Calculated properties

PBEsol run on Y segregant at the N-terminated Cu(111)/TiN(111) coincidence interface, one impurity atom per 0.66 nm², near-coincidence match of 4:3 surface cells, in-plane rotation 30°, misfit accommodated by straining TiN -2.4% and -2.4% (remark: the same calculation in r2SCAN missed its lab check; an idealized interface, with no sites tried inside the TiN; may depend strongly on the coverage; the two sides sheared, so it depends on the coverage) finished: Rice-Wang change in the work of separation per solute atom (negative if embrittling) (solute on the TiN fracture surface) = -3.40 eV
transition-state theory with Eckart tunneling on CCSD(T)//ωB97X-D3(BJ) run on protonolysis reaction ZrCl4 + CH3CH(CH3)OH → Zr(CH3CH(CH3)O)Cl3 + HCl in the gas phase (remark: the same calculation in ωB97M-V missed its lab check on rates; its basis overbinds saddles with such heavy atoms, so the barrier is probably too low) finished: log10 of the rate constant in cm³ molecule⁻¹ s⁻¹ (100 °C, high-pressure limit) = -13.6, log10 of the rate constant in cm³ molecule⁻¹ s⁻¹ (200 °C, high-pressure limit) = -13.8, log10 of the rate constant in cm³ molecule⁻¹ s⁻¹ (300 °C, high-pressure limit) = -14.0, log10 of the rate constant in cm³ molecule⁻¹ s⁻¹ (400 °C, high-pressure limit) = -14.0
HISS run on HfZrO4 (Pc), interstitial N, net spin 1 μB at charge 0 and 0 μB at charge -1 (remark: the host also self-traps holes; such values missed their lab check) finished: vertical emission energy if radiative (hole capture at charge -1) = 1.36 eV, vertical photoionization energy (hole release from charge 0) = 5.10 eV
ωB97M-V/C-PCM//B3LYP-D4 run on Ge–H bond of the SiGe model cluster GeH2(SiH3)–H oxidized by aqueous H2O2 in the presence of NH3, 3 extra explicit H2O, preassociated etchant at 1 mol/L, concerted oxidation (remark: this method missed its lab check; the change with temperature is unreliable; B3LYP-D4 and ωB97M-V disagree, so the saddle may be misplaced; probably too high, as this functional overestimates saddles with a long O-O bond; ωB97M-V's barriers for Ge and SiGe are far above those from measured etch rates) finished: log10 of the Eyring rate per bond in s⁻¹ (80 °C, 1 mol/L of preassociated etchant) = -13.7
r²SCAN with semicore states run on amorphous In-Ga-Zn oxide (In:Ga:Zn = 3:2:1), O atom (bonded to 2 In, 1 Ga and 1 Zn at 1.99 to 2.24 Å), defect-free, quenched sample 4 (remark: such values missed their lab check; a learned potential made the glass) finished: quadrupole coupling C_Q of ¹⁷O = 2.24 MHz
r²SCAN run on amorphous InZnO_x (In/Zn = 1/5), H atom (of a hydroxyl; nearest O at 1.024 and 1.54 Å; its O has Zn at 1.99 Å (which has 4 O), Zn at 2.04 Å (4 O), Zn at 2.16 Å (5 O)) at interstitial H (charge +1; as a hydroxyl; nearest metals Zn at 2.2 Å, Zn at 2.4 Å, Zn at 2.5 Å, Zn at 2.6 Å and Zn at 3.0 Å) (remark: such values missed their lab check, which had only other elements; a learned potential made the glass; includes a lasting rearrangement of the glass) finished: quadrupole coupling C_Q of ²H = 0.145 MHz, field-gradient asymmetry η = 0.09
rev-vdW-DF2 run on AlN(10-10) with NH2 and H coadsorbed one per site on all first-layer Al and N atoms respectively, band of the Al-N stretch of NH2 bonded to Al (mixed with the motion of the slab's own bonds; rock of NH2 bonded to Al; 5 modes per cell) at the reacting site after the step N-H* + HfCl4 → N-HfCl3* + HCl, A_cell = 0.9 nm² (remark: the product may have lower forms) finished: mean length of the stretching bonds = 1.833 Å
rev-vdW-DF2 run on the reaction Al(CH3CH(CH2)CH3)2(Cp)* → Al(CH3CH(CH2)CH3)(Cp)* + CH3CH(CH2)CH3* on Al/Ru-terminated RuAl(110) (remark: the barrier may be too low, as DFT didn't follow the whole path) finished: Al-C distance in the transition state (breaking bond) = 2.51 Å, magnitude of the transition state's imaginary frequency (rigid slab) = 108 cm-1, net Bader charge on the adsorbate in the transition state = -0.22 e, zero-point correction to the forward barrier = 0.02 eV